Zn2Sc3InO8 [R-3m] by HSE06 → calculated VBM–CBM gap 4.63 eV
Cd2MnI6 [P-31m] by rVV10 → K_0 21 GPa